First-principles data

the junction between KNbO3 and PbGe0.75Ti0.25O3 on a (001) SrTiO3 substrate was studied in a dielectric-dependent hybrid + spin-orbit coupling, where its valence-band offset (first layer minus the second layer) equals -1.019 eV, its theoretical bandgap of the first layer equals 2.983 eV and its theoretical bandgap of the second layer equals 2.620 eV.

Pmmn Cu3Al(100) on P42/mcm AgTaF6(102) was studied in r2SCAN+rVV10 (remark: this method failed a lab check: work of separation), where its work of interfacial separation equals 0.96 J/m2.

Within r2SCAN+rVV10, hexagonal WS2(0001) covered by fcc Th(111) (remark: this method failed a lab check: work of separation) is found to have a work of interfacial separation of 1.12 J/m2.

a GaN channel with an a-Be0.6Ti0.4O1.4 dielectric was studied in DFT (r2SCAN) (remark: a learned potential made the glass), where its volumetric mass density of the gate dielectric equals 2.994 g/cm^3 and its optical permittivity of the dielectric equals 3.833.

cubic SrO(100) on an orthorhombic AlInN2(010) [wurtzite (10-10)] substrate was studied in r2SCAN+rVV10 with HSE06 band edges, where its valence-band offset (film minus the substrate) equals -1.11 eV and its conduction-band offset (film minus the substrate) equals 1.15 eV.

Within r2SCAN+rVV10, fluorite CaF2(111) covered by antiperovskite Ti3InN(111) is found to have a smallest cross-interface atomic separation of 2.10 angstrom and an interfacial dipole energy of 2.02 eV.

Fd-3m C(110) on F-43m GaSb(110) was studied in r2SCAN+rVV10, where its smallest cross-interface atomic separation equals 1.98 angstrom.

Within DFT (r2SCAN), Ti4P3 on β-Ga2O3(100) is found to have an interface energy E_int of -1.79 J/m2.

PtPb4 on AlGaAs2(001) was studied in r2SCAN with HSE06 band edges (remark: this method failed its lab check), where its Φ_Bn equals 1.14 eV and its Φ_Bp equals 0.60 eV.

the junction between Ge0.875Si0.125 and In0.125Ga0.875As0.875P0.125 on a (110) GaAs substrate was studied in HSE06 + spin-orbit coupling (remark: this method failed a lab check: barrier for electrons), where its conduction-band offset (second layer minus the first layer) equals -0.025 eV.

R-3c AlF3(01-12) on Fm-3m Li2S(111) was studied in r2SCAN+rVV10, where its work of interfacial separation equals 0.30 J/m2, its smallest cross-interface atomic separation equals 1.86 angstrom and its interfacial dipole energy equals -0.13 eV.

Ag(001) deposited on MgAl2O4(001) (spinel type) was studied in r2SCAN+rVV10 with HSE06 band edges, where its Φ_Bn equals 2.73 eV.

I4/mmm In(001) on I41/a BaAu2O4(100) was studied in r2SCAN+rVV10 (remark: this method failed a lab check: work of separation), where its work of interfacial separation equals 2.83 J/m2.

Pnnm OsP2(101) on Fm-3m LiI(100) was studied in r2SCAN+rVV10, where its work of interfacial separation equals 0.51 J/m2, its smallest cross-interface atomic separation equals 2.65 angstrom and its interfacial dipole energy equals 1.20 eV.

Within r2SCAN+rVV10, orthorhombic Sb2Se3(100) covered by orthorhombic Cu3Sn(021) is found to have a smallest cross-interface atomic separation of 2.41 angstrom and an interfacial dipole energy of -0.14 eV.

Within r2SCAN with HSE06 band edges, TiSb on GaP(001) (remark: this method failed its lab check) is found to have a Φ_Bn of 0.99 eV and a Φ_Bp of 1.24 eV.